{"formula": "rutile TiO₂ with 4 Ti replaced by Al and 4 by Ta in a supercell of 8 formula units", "case": "minimum-energy configuration among those sampled, fully optimized, P-421m symmetry, axes as in undistorted rutile, ordered a ≤ b", "xc": "PBEsol on r2SCAN+rVV10 geometries", "remark": "this method missed its lab check", "optical dielectric constant along the a axis": 4.66, "ε_∞ along b": 4.66, "ε_∞ along c": 4.88}
{"formula": "non-crystalline InGaZnO₄", "case": "In atom (bonded to 5 O and 1 H; to 5 O without the defect; 2.24 Å from the defect) at an O vacancy holding one H (charge -1; as H on metal; the missing O was bonded to 2 Ga and 1 Zn; nearest metals In at 2.0 Å, In at 2.1 Å, In at 2.4 Å, Ga at 2.8 Å and Ga at 3.5 Å)", "xc": "LAK on r2SCAN geometries", "remark": "such values missed their lab check, which had only other elements; a learned potential made the glass; it may ionize in a larger cell; metals trap two of the electrons, and in HSE06 such forms are almost never as stable as charge +1", "¹¹⁵In NQCC (C_Q) [MHz]": -166}
{"formula": "Si (elemental silicon)", "case": "As on a lattice site complexed with Pt on a lattice site, charge 0, spin 1/2, about Cs symmetry, nucleus: Si with 4 Si at 2.35 to 2.36 Å, 5.95 Å from the atom with the most spin, mean of 2 alike", "xc": "DD-PBE0 on HSE06 geometries", "remark": "the isotropic part lacks core polarization", "isotropic part of the ²⁹Si hyperfine tensor [MHz]": -31.2, "anisotropic HF interaction constant b for ²⁹Si (defined by A∥ = a + 2b) [MHz]": -4.37}
{"formula": "CH₃C(CH)O(ads) → CH₃C(C)O(ads) + H(ads) on Si-terminated RhSi(011) (MnP type, axes b < a < c)", "xc": "harmonic transition-state theory on rev-vdW-DF2", "remark": "this method missed its lab check on barriers", "decadic logarithm of the forward rate coefficient in s⁻¹ at 200 °C": -0.4, "decadic logarithm of the forward rate coefficient in s⁻¹ at 300 °C": 2.0, "decadic logarithm of the forward rate coefficient in s⁻¹ at 400 °C": 3.7, "log10 of the reverse reaction rate per site in s⁻¹ at unit coverages and 300 °C": 8.2}
{"formula": "Al3Sc", "sg": "Pm-3m", "case": "free-standing 1.18 nm thick (111) film, 5 atomic layers, with 3.5 F atoms/nm² adsorbed in an ordered layer on the top face, 300 K, current along [10-1]", "xc": "RPBE on rescaled r2SCAN geometries", "remark": "not checked against measurements", "ballistic conductance normalised to width [G₀/nm]": 4.73, "ballistic conductance per unit cross-sectional area [×10¹⁵ S/m²]": 0.307, "ballistic conductance per unit area relative to bulk": 0.547, "(σ/τ)/(σ/τ)_bulk at equal constant τ": 0.232, "ballistic conductance normalized to the clean-film value in the same crystallographic direction": 0.897}
{"formula": "the reaction HCHO* → CH2* + O* on Ni/Si-terminated NiSi(111)", "xc": "RPBE//rev-vdW-DF2", "forward activation barrier from the adsorbed reactant [eV]": 0.86, "E_TS relative to the gas-phase reactant [eV]": -0.75}
{"formula": "gaseous RhOCl2", "case": "name: dichlorooxorhodium", "xc": "binary-encounter-Bethe (BEB) theory on Hartree-Fock orbitals with an ωB97M-V threshold", "remark": "not checked against measurements; Hartree-Fock's electronic state may differ from DFT's", "total electron ionization cross section at 12 eV [Å²]": 0.0649, "total electron ionization cross section at 15 eV [Å²]": 1.02, "total electron ionization cross section at 20 eV [Å²]": 3.36, "total electron ionization cross section at 30 eV [Å²]": 6.90, "total electron ionization cross section at 50 eV [Å²]": 10.1, "total electron ionization cross section at 70 eV [Å²]": 10.9}
{"formula": "GaAs (gallium(III) arsenide)", "case": "substitutional Ba on the Ga site, 1E20 defects/cm3 of charge -1, Ba relaxes away from the ideal site, phonon scattering by carriers not included", "xc": "r2SCAN + T-matrix and Boltzmann transport", "remark": "this method missed its lab check on dopants that give free carriers; the defect's scattering is probably a little low; rough, as an atom is too loosely held to be harmonic", "mean phonon scattering rate at 0.5 THz due solely to defect-induced IFC changes [ns⁻¹]": 1.7, "mean phonon scattering rate at 1 THz due solely to defect-induced IFC changes [ns⁻¹]": 32, "mean phonon scattering rate at 1.5 THz due solely to defect-induced IFC changes [ns⁻¹]": 81, "mean phonon scattering rate at 2 THz due solely to defect-induced IFC changes [ns⁻¹]": 110, "mean phonon scattering rate at 3 THz due solely to defect-induced IFC changes [ns⁻¹]": 73, "mean phonon scattering rate at 4 THz due solely to defect-induced IFC changes [ns⁻¹]": 21}
{"formula": "H penetration into stepped Mo(321)", "case": "θ_H = 14.4 nm⁻² (8 atoms/cell), least-bound atom, IS: lowest subsurface minimum at depth ≤ 2.15 Å, FS: lowest minimum at depth 2.15–4.3 Å, rest of the adlayer still adsorbed", "xc": "BEEF-vdW on rescaled rev-vdW-DF2 geometries", "remark": "not checked against measurements", "overall energy barrier without zero-point correction [eV]": 0.49}
{"formula": "dipolar dissociation (DD) channel e⁻ + GaF(OH) → F⁻ + [Ga(OH)]⁺ + e⁻ (gas phase)", "xc": "PBE0-D3(BJ)//ωB97X-D3(BJ)", "remark": "not checked against measurements", "thermodynamic threshold (T = 0 K) [eV]": 9.45}
{"formula": "SiH₃I* → SiH₂I* + H* on Cu(111)", "xc": "r2SCAN+rVV10//rev-vdW-DF2", "remark": "the same calculation in rev-vdW-DF2 missed its lab check", "forward activation barrier from the adsorbed reactant [eV]": 0.01, "E_TS relative to the gas-phase reactant [eV]": -1.10}
{"formula": "gas-phase ligand exchange between InCl₃ and AlH₃ to form InHCl₂ and AlH₂Cl", "xc": "collision theory for hard spheres 5 Å across", "remark": "not checked against measurements; no saddle was found, and the real rate may be far lower; the pair may be trapped as a complex", "log10 of an upper limit on the rate constant (cm³ molecule⁻¹ s⁻¹) at 100 °C in the high-pressure limit": -9.4, "log10 of an upper limit on the rate constant (cm³ molecule⁻¹ s⁻¹) at 200 °C in the high-pressure limit": -9.3, "log10 of an upper limit on the rate constant (cm³ molecule⁻¹ s⁻¹) at 300 °C in the high-pressure limit": -9.3, "log10 of an upper limit on the rate constant (cm³ molecule⁻¹ s⁻¹) at 400 °C in the high-pressure limit": -9.2}